CrAs₂ (space group Pnnm), collinear uudd ordering by TM -> mean density of states in a window of roughly ±0.4 eV centred on EF 0.369 states/eV per atom, max. atomic spin moment ms 1.885 μB, energy relative to the ferromagnetically initialized state 33.60 meV per Cr atom
MnSi₆ (space group Cmcm), lattice parameters set to MnAl₆ values by TM -> mean density of states in a window of roughly ±0.4 eV centred on EF 0.547 states/eV per atom, spin polarization near the Fermi level 3.00 %, max. atomic spin moment ms 1.949 μB
CuGeO₃ (space group P2₁/c), (001) in-plane biaxial strain of +3% by PBEsol -> mean density of states in a window of roughly ±0.4 eV centred on EF 0.479 states/eV per atom, E_strain 10.72 meV per atom, ⟨σ∥⟩ (tension positive) 5.465 GPa
Ca2AuZn2Sb3 (space group P63/mmc), at 0.5 GPa by HSE06 -> mean density of states in a window of roughly ±0.4 eV centred on EF 0.059 states/eV per atom